DFT results

monoclinic HfO2 [P21/c], P incorporated on the Hf sublattice, charge 0, spin 1/2, about C1 symmetry, nucleus: Hf with 7 O at 2.03 to 2.23 Å, 3.44 Å from the atom with the most spin by PBEsol on HSE06 geometries (remark: this charge is never the stable one; the isotropic part lacks core polarization) → isotropic ¹⁷⁷Hf hyperfine coupling a 14.6 MHz, axial ¹⁷⁷Hf hyperfine coupling b (A∥ = a + 2b) 1.70 MHz